DFT results

At the DFT (r2SCAN) level, SrCaSnN(010) surface (space group Cmcm) (Sn-terminated, with Sn beneath) shows a work function φ of 4.68 eV.
According to DFT (r2SCAN), CrB₂(10-10) surface (space group P6₃/mmc) (terminated by B (out of Cr₂B₃), with a half layer of B, Cr₂B₂ (out of Cr₂B₃) and Cr₂B₃ beneath) has a work function φ of 5.07 eV. As measured, CrB2 (P6/mmm) has a work function of 3.2 eV (298 K).
According to DFT (r2SCAN), the (001) surface of HfZrMnRh (space group P4mm) (ending in Zr over Mn) has a work function φ of 3.89 eV.
According to DFT (r2SCAN), the (210) surface of Mg2TiRh5B2 (space group P4/mbm) (ending in RhB2 (out of Rh2B2) over Rh) has a work function φ of 4.69 eV.
At the DFT (r2SCAN) level, V₄ZnGeC₂(0001) surface (space group P-6m2) (V-terminated, with C beneath) shows a work function φ of 4.71 eV.
According to DFT (r2SCAN), Fe₂AuAl₃(100) surface (space group P4/mmm) (terminated by 3 Al, with Fe₂Au beneath) has a work function φ of 3.61 eV.
According to DFT (r2SCAN), the (010) surface of Pd5Al3 (space group Pbam) (ending in Pd over Al) has a work function φ of 4.38 eV.
According to DFT (r2SCAN), MgPdSi(001) surface (space group P2₁/c) (terminated by a half layer of Pd, with Mg beneath) has a work function φ of 3.98 eV.
At the DFT (r2SCAN) level, HfNi₃(01-12) surface (space group R-3m) (terminated by 2 Ni, with HfNi beneath) shows a work function φ of 4.58 eV.
At the DFT (r2SCAN) level, MnNi₅(001) surface (space group Cmmm) (MnNi₂-terminated, with 3 Ni beneath) shows a work function φ of 4.60 eV.
At the DFT (r2SCAN) level, Tm₂Al₃Si₂(11-2) surface (space group C2/m) (Si-terminated, with Tm₂Al₃ beneath) shows a work function φ of 3.92 eV.
According to DFT (r2SCAN), YAg(100) surface (space group Pm-3m) (Y-terminated, with Ag beneath) has a work function φ of 3.25 eV.